formula  symmetry  case  theory  remark  result  experiment
orthorhombic MoTa3  Immm  -  HSE03  -  calculated band gap 0.00 eV  -
InAlP2  I-42d  +3% biaxial strain in the (001) plane  HISS+SOC  -  volume 23.2 Å³/atom  -
θ-Al2O3  C2/m  -1.5% uniaxial strain along [010]  DFT (r2SCAN)  -  calculated band gap 5.63 eV  unstrained Al2O3 (θ, C2/m): band gap 7.4 eV
orthorhombic ordered Ta0.2Nb0.8N  Amm2  -  DFT-PBEsol  -  formation energy -1.33 eV/atom  -
InGa3NP2As  Pmm2  -1.5% biaxial strain in the (001) plane  CAM-B3LYP  -  calculated band gap 3.18 eV  -
monoclinic CoCrCu2O4  C2/m  biaxially strained by +2.4% in the (001) plane  MGGAC  doubtful: the run may have ended in a false, metastable or unconverged electronic or spin state  net magnetic moment 0.25 μB/atom  -
tetragonal AlPd2SbZr2  I-42d  -  DFT-PBEsol  -  lowest optical phonon at the zone centre (negative if imaginary) 108.6 cm⁻¹  -
orthorhombic C2N4NbV5  Amm2  -  hybrid DFT (HSE06)  -  calculated band gap 0.00 eV  -
Si3Se4  Pbam  -1.6% uniaxial strain along [010]  DFT-PBEsol  -  uniaxial stress, positive in tension -1.855 GPa  -
MnP-type palladium monosilicide  Pnma  biaxially strained by -2% in the (001) plane  DFT (LDA)  -  density of states within about 0.2 eV of the Fermi level 0.273 states/eV per atom; energy relative to the unstrained cell 8.754 meV/atom; mean in-plane stress, positive in tension -4.927 GPa  -
tetragonal AlB2N2P  I-4m2  -  PET-OMat-S (machine-learned potential)  -  shear modulus (Hill average) 166.2 GPa; Young's modulus (Hill average) 391.1 GPa; elastic constant C11 444.5 GPa; elastic constant C12 31.62 GPa; elastic constant C13 116.0 GPa; elastic constant C33 401.1 GPa  -
Ru2Ni  I4/mmm  on the lattice of Ru2Pt  DFT-PBEsol  -  density of states within about 0.2 eV of the Fermi level 1.283 states/eV per atom; mean Fermi velocity 3.654 10⁵ m/s; Drude plasma energy (mean over directions) 6.514 eV; Drude plasma energy (in the basal plane) 7.018 eV; Drude plasma energy (along c) 5.364 eV; resistivity times mean free path, ρλ (mean over directions) 5.525 10⁻¹⁶ Ω m²  -
tetragonal InTi3  I4/mmm  -  vdW-DF  doubtful: it includes the strain energy of another functional's geometry  energy relative to the Pm-3m structure -8.38 meV/atom  -
cubic Mn4TaZr  F-43m  in the HfZrMn4 lattice  rev-vdW-DF2+SOC  -  calculated band gap 0.00 eV  -
hexagonal Ag2Au3In  P-6m2  sheared by +1.5% between the [11-20] and [0001] axes  PET-OMAD-S (machine-learned potential)  without LO-TO splitting  highest zone-center phonon frequency 167 cm-1  -
triclinic Mg5S2Se2Te2Zn  P1  -  PET-MAD-S 1.6 (machine-learned potential)  -  transverse speed of sound in a polycrystal 2.338 km/s; elastic Debye temperature 261.5 K  -
tetragonal CuLiMgSe4Sn  I-4  -  DFT (r2SCAN)  -  hole mass (harmonic mean over directions) 0.475 m_e; highest zone-centre vibration of the computed cell 353.2 cm⁻¹; energy of mixing from MgCu2SnSe4 and MgLi2SnSe4 in the I-4 structure 7.802 meV/atom  -
monoclinic BiLu2O8P  C2  -  DFT-PBEsol  -  elastic Debye temperature 332.7 K  -
wolframite indium orthotantalate  -  biaxially strained by +1% in the (001) plane  optB86b-vdW  -  calculated smallest direct gap 3.814 eV  -
monoclinic ordered HfSe1.5Te0.5  Cm  -  rVV10  -  volume 27.4 Å³/atom  -
monoclinic Se2Te6TiZr3  P2/m  +2% biaxial (001) strain at constant perpendicular cell length  HSE06+D3(BJ)  -  density of states within about 0.4 eV of the Fermi level 0.206 states/eV per atom; energy relative to the unstrained cell 6.073 meV/atom; mean in-plane stress, positive in tension 1.742 GPa  -
LaPtAs  P-6m2  -  WC  -  density of states within about 0.2 eV of the Fermi level 0.400 states/eV per atom; mean Fermi velocity 3.385 10⁵ m/s  -
tetragonal Cs2F5MoO  I4mm  biaxially strained by -2.4% in the (001) plane  PBEsol0  -  lowest optical phonon at the zone centre (negative if imaginary) 43.27 cm⁻¹  -
rhombohedral GeMg2O6Sn  R3  -  DFT (r2SCAN)  -  hole mass (harmonic mean over directions) 1.875 m_e; highest zone-centre vibration of the computed cell 672.0 cm⁻¹; energy of mixing from MgGeO3 and MgSnO3 in the R-3 structure 12.21 meV/atom  -